crystal  space group  functional  remark  energy of formation [eV/atom]
CsRbIn₂I₄  C2  DFT-PBEsol  -  -1.09
Mg2NF  I41/amd  PET-MAD-S 1.6 (machine-learned potential)  -  -2.05
VTiSn₂C₄  P3m1  optPBE-vdW  -  0.42
N₂IBrCl₂  P1̄  r2SCAN+D3(BJ)  -  -0.22
SrIrRhB₂  I4̄m2  AM05  doubtful: it includes the strain energy of another functional's geometry  -0.51
MgBi₂Te₄  R3̄m  r2SCAN+rVV10+SOC  -  -0.41
RbGaBr₂Cl  P1̄  PET-OMat-S (machine-learned potential)  -  -1.47
Mg₃PbSe₄  Pmmm  DFT-PBEsol  -  -1.02
Ba₄PoTe₃  Pm3̄m  DFT-PBEsol  -  -1.73
Y₂AlSi₂  Immm  vdW-DF3-opt1  -  -0.78
Cu2HfAs2  P-3m1  DFT (r2SCAN)  -  -0.51
ordered In₀.₈Al₀.₂N  R3m  hybrid DFT (HSE06)  doubtful: two programs disagree under PBEsol  -0.15
B5N4P  I-4m2  SevenNet-l3i5 (machine-learned potential)  doubtful: it relaxed to a cell whose proportions differ from the given one's by over 8%  -0.92
Nb₂W₂O₁₁  R3̄m  r2SCAN+D3(BJ)  -  -2.52
Hf₃TaCN₃  Pm3̄m  DFT-PBEsol  -  -1.48
Ca₃Mg₃Ag₂Au₄  Cm  DFT (r2SCAN)  -  -0.55
La₂RhGa  P4/mmm  hybrid DFT (HSE06)  doubtful: it includes the strain energy of another functional's geometry  -0.68
Li₂BaP₂  I4/mmm  PET-MAD-S 1.6 (machine-learned potential)  -  -1.03
BaAl₂S₄  Ama2  MACE-MPA-0 (machine-learned potential)  -  -1.43
TiZn₃Ga₃  R3̄m  hybrid DFT (HSE06)  doubtful: it includes the strain energy of another functional's geometry  -0.22
BTeF  P3m1  r2SCAN+rVV10  doubtful: it includes the strain energy of another functional's geometry  -1.11
Cu₂CdSiS₃Se  Cm  r2SCAN+rVV10  doubtful: it includes the strain energy of another functional's geometry  -0.63
InScCu₂O₂Te₂  P4mm  DFT-PBEsol  -  -1.16
AuAlSiSe₄  I4̄  DFT-PBEsol  -  -0.45